Ca + Hg system (two neutral atoms in free space), lowest electronic state found, relative to the separate atoms | scalar-relativistic PBE0 (remark: not checked against measurements) | energy relative to the separated atoms at R = 2.2 Å: 2.920 eV | energy relative to the separated atoms at R = 2.4 Å: 1.556 eV | energy relative to the separated atoms at R = 2.6 Å: 0.760 eV | energy relative to the separated atoms at R = 2.8 Å: 0.323 eV | energy relative to the separated atoms at R = 3 Å: 0.091 eV | energy relative to the separated atoms at R = 3.25 Å: -0.044 eV
orthorhombic Ru<sub>2</sub>Si (ruthenium silicide) (Pnma), unsupported Ø 0.45 nm nanowire with [001] axial orientation, made, 9 atoms per repeat, as Ru6Si3 | RPBE on rescaled r2SCAN geometries (remark: this method missed its lab check on elements' work functions; partly reconstructed from the ideal cut) | electron work function: 4.24 eV
compacted amorphous SiO<sub>2</sub>, one CO molecule, at one cell's lowest site, centred 2.85 Å from the nearest atom of the undisturbed glass, closest contact C to O 2.77 Å, at rest | r2SCAN+rVV10 (remark: the glass is a bond-switching model) | highest harmonic eigenfrequency of the guest with the glass immobilised: 2160 cm⁻¹ | harmonic wavenumber ν̃ of the 2nd highest guest mode in a rigid glass matrix: 230 cm⁻¹ | harmonic vibrational frequency of the guest's 3rd highest mode with the glass atoms frozen: 130 cm⁻¹ | 4th highest harmonic frequency of the guest (host atoms fixed): 120 cm⁻¹ | 5th highest harmonic frequency of the guest (host atoms fixed): 100 cm⁻¹ | 6th highest harmonic frequency of the guest (host atoms fixed): 70 cm⁻¹
single Br-for-Al substitution 4.2 Å under the mixed Al–Ni termination of NiAl(110) | BEEF-vdW on rescaled rev-vdW-DF2 geometries (remark: the same calculation in rev-vdW-DF2 missed its lab check on pure metals) | substitution energy of Br for Al (Br referenced to gas-phase HBr minus ½ H<sub>2</sub>, Al to solid Al): 4.53 eV
the reaction TiF4(g) + 8 SiH3Cl(g) → TiSi2(s) + 4 SiCl2(g) + 2 SiF2(g) + 12 H2(g) | RPBE//rev-vdW-DF2 (remark: this method missed its lab check, putting depositions too far uphill) | electronic contribution to the reaction energy: 7.48 eV | Gibbs free energy change at 200 °C for gaseous reactants and products each at 1 bar: 1.62 eV | Gibbs free energy change at 300 °C for gaseous reactants and products each at 1 bar: 0.54 eV | Gibbs free energy change at 400 °C for gaseous reactants and products each at 1 bar: -0.55 eV
amorphous Si<sub>3</sub>N<sub>4</sub> with 4.3 NH<sub>2</sub> and 4.3 NH per 100 Å² of surface, reaction N-H* + MoOF4 → N-MoF4(OH)*, 1.16 nm² cell, gas at 10 Pa | transition-state theory on r2SCAN+rVV10 (remark: this method missed its lab check on sticking probabilities; a higher saddle may lie on the way; an electron probably moves on adsorption; its edge-sharing tetrahedra may be unusually reactive; one patch of a glass that a learned potential made; the saddle may be that of another motion; the slab has a lower form; with estimated vibrations) | log10(ν / s⁻¹) of the reaction out of the adsorbed state at 250 °C: 12.6 | log10(k/s⁻¹) from the adsorbed state at 250 °C: 0.1
a free-standing (-111) film of 2 cation layers cut from monoclinic (P21/c) Hf0.5Zr0.5O2, Hf and Zr in alternate planes, with 4 H2O taken up on each face per 44 Å² cell | HSE06 on r2SCAN+rVV10 geometries (remark: not checked against measurements) | formation energy relative to monoclinic P21/c bulk and gas-phase H<sub>2</sub>O at 0 K: -208.9 meV per cation
bare (111) face of platinum, reaction Ru(PhEt)(Et-chd) → C16H21Ru* + H* (by C-H scission; Ru(PhEt)(Et-chd) = (1-ethyl-1,4-cyclohexadiene)(ethylbenzene)ruthenium), 1.07 nm² cell | optB88-vdW//r2SCAN+rVV10 (remark: not checked against measurements; its electronic state is in doubt) | reaction energy from the separated reactants to the adsorbed products, with the surface annealed: -2.79 eV
gaseous NbF4Cl, name: chlorotetrafluoroniobium | ωB97X-D3(BJ) | energy of zero-point vibrations: 0.290 eV | lowest harmonic vibrational wavenumber: 74 cm⁻¹ | highest harmonic frequency: 741 cm⁻¹
F-loss channel forming Sn(OH)<sub>2</sub>⁻ in DEA to gaseous SnF(OH)<sub>2</sub> | PBE0-D3(BJ)//ωB97X-D3(BJ) (remark: not checked against measurements) | thermodynamic threshold (T = 0 K): 2.31 eV
ligand exchange reaction [Mg(H<sub>2</sub>O)<sub>6</sub>]²⁺ + NH<sub>3</sub> → [Mg(NH<sub>3</sub>)(H<sub>2</sub>O)<sub>5</sub>]²⁺ + H<sub>2</sub>O in water | ωB97M-V/SMD//B3LYP-D4 with no outer waters (remark: this method missed its lab check; the method's mean absolute error on like measurements is 8.1 log units) | log10 of the stability constant at 25 °C: 1.7 | ΔG°_rxn(25 °C): -9.9 kJ/mol
CH<sub>3</sub>C(CH)C(CH)CH<sub>3</sub>* + O* -> CH<sub>3</sub>C(C)C(CH)CH<sub>3</sub>* + OH* on Ru (10-11) | RPBE//rev-vdW-DF2 (remark: not checked against measurements) | Δ<sub>r</sub>E for separately adsorbed species: -0.06 eV